Computed values

PBEsol on HSE06 geometries gives a Cu_i-Sr_Hf pair in monoclinic hafnium oxide (charge +2, spin 1/2, about C1 symmetry, nucleus: Hf with 7 O at 2.01 to 2.33 Å, 2.08 Å from the atom with the most spin) (remark: the isotropic part lacks core polarization) a ¹⁷⁷Hf isotropic hyperfine parameter a_iso of -20.1 MHz and a ¹⁷⁷Hf anisotropic hyperfine parameter b (A∥ = a + 2b) of -0.73 MHz.